With r2SCAN meta-GGA, we obtain for an extra Au atom in fluorosilicate glass (SiOF) with 7% F (charge -1, mean over cells' lowest sites) (remark: this method missed its lab check; the glass is a bond-switching model) a distance from Au to its nearest atom of 2.35 Å. With r2SCAN meta-GGA, we obtain for Al-site Au at the 90° Sb-core Shockley partial in aluminum antimonide (F-43m) (Burgers vector 1/6⟨112⟩, line along ⟨110⟩, glide plane (111), core structure: glide set, with the double-period reconstruction, one defect per 17.5 Å of line) a distance from Au to its nearest atom (at the core, charge -2) of 2.67 Å, a Löwdin charge of Au (at the core, charge -2) of 0.50 e, a distance of its best site from the core's centre (charge -2) of 1.4 Å and an excess Voronoi volume of its best site in the clean core (charge -2) of 2.0 %.